Simulation summary

1. wurtzite AlN (space group P6$_3$mc), Al-site vacancy adjacent to a S-on-N substitution, charge -1, spin 1/2, about C1 symmetry, nucleus: N with 4 Al at 1.88 to 1.90 Å, 2.89 Å from the atom with the most spin, the lower in isotropic coupling's size of 2 such: PBEsol on HSE06 geometries a$_{iso}$(¹⁴N) 2.64 MHz, dipolar hyperfine coupling T of ¹⁴N (A∥ = A$_{iso}$ + 2T) 2.15 MHz, ¹⁴N quadrupole coupling constant e²qQ/h -0.04 MHz, atomic spin population (Voronoi partitioning) 0.039 electrons
2. wurtzite GaN, H in an interstitial position adjacent to an As-on-N substitution, charge 0, spin 1/2, about Cs symmetry, nucleus: N with 4 Ga at 1.93 to 1.95 Å, 4.75 Å from the atom with the most spin, mean of 2 alike: PBEsol on HSE06 geometries (remark: this charge is never the stable one) a$_{iso}$(¹⁴N) 8.27 MHz, dipolar hyperfine coupling T of ¹⁴N (A∥ = A$_{iso}$ + 2T) 0.47 MHz, ¹⁴N quadrupole coupling constant e²qQ/h -0.35 MHz, atomic spin population (Voronoi partitioning) 0.012 electrons
3. h-BN (space group P63/mmc), Mg on B's site, at the measured lattice, charge +1, spin 1, about C3v symmetry, nucleus: N with 3 B at 1.44 to 1.45 Å, 2.42 Å from the atom with the most spin, mean of 6 alike: r²SCAN on HSE06 geometries (remark: in a test radical the isotropic part was over 25% off the all-electron value) a$_{iso}$(¹⁴N) 3.93 MHz, dipolar hyperfine coupling T of ¹⁴N (A∥ = A$_{iso}$ + 2T) 1.27 MHz